First-principles data

Calculations on the AuAl(010) surface [Pnma, No. 62] (5.3 Å thick) with r²SCAN+SOC yield a DOS within ~0.2 eV of EF of 0.288 states/eV per atom.

Calculations on the Mg5LaAg4(110) surface [P4/mmm, No. 123] (9.3 Å thick) with HISS yield a DOS within ~0.2 eV of EF of 0.396 states/eV per atom.

With PBEsol, we obtain for a (101) film of Ag2In (about 8 Å thick ({610} on the underlying cubic axes), with Bi for the outermost In) a DOS within ~0.2 eV of EF of 0.368 states/eV per atom.

Calculations on the D023 MgAg3(100) surface (4.1 Å thick) with r²SCAN (remark: doubtful) yield a DOS within ~0.2 eV of EF of 0.441 states/eV per atom.